clean Ru(0001) vs. amorphous SiO2 with 4.1 OH/nm², initial uptake of MoCl5 after the inhibitor (dimethylamino)trimethylsilane (100 Pa; a layer with a one-molecule gap in each cell wherever it stays), precursor at 10 Pa by transition-state theory on optB88-vdW//r²SCAN+rVV10 (no better than guessing on published processes) (remark: r2SCAN+rVV10 missed its lab check on sticking probabilities; first steps on ideal surfaces, not a film's selectivity; one patch of a glass that a learned potential made; the slab has a lower form; this approach missed its lab check on selectivity; uptake on Ru(0001) may be too high) → log10(R_Ru(0001)/R_SiO2) for uptake at 250 °C 5.6
Rh3LaSi2 (space group Imma), r2SCAN structure, axes c < a < b by r²SCAN + Boltzmann transport with a constant relaxation time (remark: this method missed its lab check on Hall coefficients for a constant mean free path; so anisotropic that a polycrystal's value can lie far from the mean) → weak-field ordinary Hall coefficient at 295 K with the magnetic field along the a axis 7.10 ×10⁻¹⁰ m³/C, ordinary Hall coefficient R0 at 295 K in a weak field parallel to b (negative for electron-like carriers) 23.4 ×10⁻¹⁰ m³/C, low-field ordinary Hall coeff. (295 K, B ∥ c, n-type negative) 23.3 ×10⁻¹⁰ m³/C, direction-averaged ordinary low-field Hall coefficient RH at 295 K (negative for electrons) 17.9 ×10⁻¹⁰ m³/C
brookite TiO2 with 1 Be for Ti and 1 O vacancy in 8 formula units, lowest arrangement found, stress-free, space group P1 by r²SCAN+rVV10 (remark: not checked against measurements; the brookite cell is partly reconstructed; the brookite cell's phonons weren't tested) → smallest of the lattice parameters a, b and c 5.063 Å, second-longest lattice constant 5.448 Å, length of the longest cell axis 9.175 Å, Vf.u. 31.63 Å^3, maximum atomic displacement from ideal positions 1.27 Å
a-InZnO (In:Zn = 1:1), H atom (of a hydroxyl; nearest O at 0.972 and 2.95 Å; its O has Zn at 2.17 Å (which has 5 O), In at 2.28 Å (6 O), In at 2.30 Å (6 O)) at interstitial H (charge -1; as a hydroxyl; nearest metals In at 2.3 Å, In at 2.7 Å, Zn at 2.8 Å, In at 2.8 Å and Zn at 3.0 Å) by DFT (r2SCAN) (remark: such values missed their lab check, which had only other elements; a learned potential made the glass; it may ionize in a larger cell; metals trap two of the electrons, and in HSE06 such forms are almost never as stable as charge +1; includes a lasting rearrangement of the glass) → C_Q (e²qQ/h) of ²H 0.292 MHz, asymmetry parameter of the nuclear quadrupole interaction 0.03